{"compound": "EuPtTiTe₅", "space_group": "Cm", "method": "DFT-r2SCAN", "volume [Å³/atom]": 32.0}
{"compound": "Ag(HF)(NO₃)", "space_group": "P2₁2₁2₁", "method": "DFT-r2SCAN", "computed band gap [eV]": 2.40}
{"compound": "SrAcFeTaO₆", "space_group": "P1", "method": "r2SCAN+U", "shear modulus [GPa]": 39, "Young's modulus [GPa]": 107}
{"compound": "DyFe₄Si₂", "space_group": "Pnnm", "system": "no spin", "method": "DFT-r2SCAN", "formation energy [eV/atom]": -0.10}
{"compound": "La₂TiAu₄O₂", "space_group": "I4/mmm", "method": "DFT-r2SCAN", "remark": "the magnetic order is undecided", "magnetic moment [μB/atom]": 0.00}
{"compound": "Zr₃Ti₃MnSb₂", "space_group": "P6̄2m", "method": "DFT-r2SCAN", "magnetic moment [μB/atom]": 0.00}
{"compound": "TaNb₄Fe₄As₄", "space_group": "I4/m", "method": "DFT-r2SCAN", "bulk modulus [GPa]": 185}
{"compound": "BaNi₂HfO₆", "space_group": "C2/m", "method": "r2SCAN+U", "magnetic moment [μB/atom]": 0.00}
{"compound": "Au4MoTe4", "space_group": "P3", "method": "r2SCAN+rVV10", "density [g/cm³]": 10.77, "energy above competing phases [meV/atom]": 94, "cohesive energy [eV/atom]": 3.52, "states at Fermi level [per eV per atom]": 0.29}
{"compound": "CuMg₂InSe₄", "space_group": "I4̄2m", "method": "DFT-r2SCAN", "magnetic moment [μB/atom]": 0.00}
{"compound": "Mo2PdCu", "space_group": "P4mm", "method": "DFT-r2SCAN", "computed band gap [eV]": 0.00}
{"compound": "P₃O₇", "space_group": "Cc", "method": "r2SCAN+rVV10", "magnetic moment [μB/atom]": 0.00}
{"compound": "Pb₃O₂", "space_group": "Pbcm", "method": "r2SCAN+rVV10", "formation energy [eV/atom]": -1.00}
{"compound": "RbK2LiGe2Si2", "space_group": "Pnma", "system": "(001) surface", "method": "DFT-r2SCAN", "ionization potential [eV]": 2.35}
{"compound": "AlHf₂O₃", "space_group": "P2₁/m", "method": "DFT-r2SCAN", "computed band gap [eV]": 0.00}
{"compound": "CuMg₉O₁₀", "space_group": "C2/m", "method": "a test of r2SCAN+U's magnetic order (no splitting calculated)", "remark": "not an altermagnet", "mean altermagnetic splitting in HSE06 [eV]": 0.000}
{"compound": "GaNbMoO7", "space_group": "P3m1", "method": "r2SCAN+rVV10", "volume [Å³/atom]": 14.7}
{"compound": "ScBeCH", "space_group": "P6₃mc", "method": "DFT-r2SCAN", "formation energy [eV/atom]": -0.54}
{"compound": "Cr₂RuSb₆", "space_group": "Pnnm", "method": "r2SCAN+rVV10", "volume [Å³/atom]": 22.4}
{"compound": "YVNi", "space_group": "P-4m2", "method": "DFT-r2SCAN", "bulk modulus [GPa]": 88}
{"compound": "MgSn₂P₂", "space_group": "P3̄m1", "method": "r2SCAN+rVV10", "density [g/cm³]": 4.83, "cohesive energy [eV/atom]": 3.43, "states at Fermi level [per eV per atom]": 0.19}
{"compound": "Al2HfSe5", "space_group": "P21/m", "method": "r2SCAN+rVV10", "computed least direct gap [eV]": 1.06}
{"compound": "SrCaCrTiO6", "space_group": "C2/c", "method": "r2SCAN+U", "density [g/cm³]": 4.79, "energy above competing phases [meV/atom]": 44}
{"compound": "BaDyFe₄O₇", "space_group": "P1", "method": "r2SCAN+U+rVV10", "remark": "4f moments left out; the magnetic order is undecided", "largest atomic moment [μB]": 3.71, "magnetisation [T]": 0.07, "lead of parallel spins over the best other order [meV per magnetic atom]": -56}
{"compound": "SrGa₂BiAs", "space_group": "R3̄m", "method": "r2SCAN+rVV10", "magnetic moment [μB/atom]": 0.00}
{"compound": "Sr₂MnO₃", "space_group": "Pnma", "method": "DFT-r2SCAN", "volume [Å³/atom]": 15.2}
{"compound": "NiGeO₃", "space_group": "Pna2₁", "method": "r2SCAN+U", "largest atomic moment [μB]": 1.69, "magnetisation [T]": 0.00, "lead of parallel spins over the best other order [meV per magnetic atom]": -3.1}
{"compound": "NbGeAs", "space_group": "P4/nmm", "method": "DFT-r2SCAN", "energy given off on taking up N2 [eV per molecule]": 2.66, "mass that the first step takes up as N2 [%]": 2.9}
{"compound": "LaMn₂Si₂", "space_group": "I4/mmm", "method": "DFT-r2SCAN", "density [g/cm³]": 5.48, "energy above competing phases [meV/atom]": -80, "cohesive energy [eV/atom]": 4.58, "states at Fermi level [per eV per atom]": 0.58}
{"compound": "Ti₉PbSi₂C₆", "space_group": "P6₃/mcm", "method": "DFT-r2SCAN", "bulk modulus [GPa]": 181}
{"compound": "NaMoRe₂O₆", "space_group": "P1̄", "method": "r2SCAN+rVV10", "computed band gap [eV]": 1.33}
{"compound": "Bi2Mg8Te5", "space_group": "P3m1", "method": "r2SCAN+rVV10", "shear modulus [GPa]": 9, "Young's modulus [GPa]": 25}